Calculated properties

gaseous (SiMeCl2)2, name: 1,1,2,2-tetrachloro-1,2-dimethyldisilane
functional: G0W0@ωB97X-D3(BJ)//ωB97X-D3(BJ)
remark: not checked against measurements
binding energy of occupied level 12 (counted from the highest, with levels of like energy grouped): 23.2 eV
binding energy of occupied level 13 (counted from the highest, with levels of like energy grouped): 25.1 eV
binding energy of occupied level 14 (counted from the highest, with levels of like energy grouped): 25.8 eV